Simulation summary

At the r2SCAN meta-GGA level, potassium plumbite (P-1) shows an energy above the convex hull of 0.0 meV per atom, a cohesive energy per atom of 3.45 eV/atom, a calculated density of 4.69 g cm⁻³ and a formation energy with SOC of -1.380 eV/atom.